Within SOGGA11, Cu4ZnAl (P-1) (remark: doubtful: it includes the strain energy of another functional's geometry) is found to have a formation energy of -0.07 eV/atom.